Crystal & Space group & Theory & Remark & Hole mass (harmonic mean over directions) [m_e] \\
\hline
Cu2GaAlO4 & P-3m1 & DFT (LDA) & doubtful & 1.236 \\